According to r2SCAN, an In atom (bonded to 5 O; 2.68 Å from the defect) at an O vacancy holding two H (charge +2; as one H on metal and a hydroxyl; the missing O was bonded to 3 In; nearest metals In at 2.0 Å, In at 2.1 Å, In at 2.3 Å, Zn at 3.1 Å and In at 3.2 Å) in a-InGaZnO4 (remark: such values missed their lab check, which had only other elements; a learned potential made the glass) has a ¹¹⁵In NQCC (C_Q) of -177 MHz and a quadrupolar asymmetry of 0.52.